Computed values

rhombohedral ZrCaN2 (R-3m, #166); the study of doping limits (r2SCAN, against HSE06's band edges); p-type pinning energy relative to the VBM: 0.55 eV; n-type Fermi-level pinning position below the conduction band edge: -1.07 eV; larger of the n-type and p-type doping limits: 0.55 eV
tetragonal Cd3MgTe4 (I-42m, #121); the study of doping limits (r2SCAN+rVV10, against HSE06's band edges); p-type pinning energy relative to the VBM: 0.02 eV; n-type Fermi-level pinning position below the conduction band edge: -0.05 eV
monoclinic CdCu2SiTe2Se2 (C2, #5); the study of doping limits (r2SCAN+rVV10, against HSE06's band edges); p-type pinning energy relative to the VBM: -0.09 eV; n-type Fermi-level pinning position below the conduction band edge: 0.78 eV
monoclinic MgLiKTe2 (P2/m, #10); the study of doping limits (r2SCAN, against HSE06's band edges); p-type pinning energy relative to the VBM: 0.60 eV; n-type Fermi-level pinning position below the conduction band edge: 0.362 eV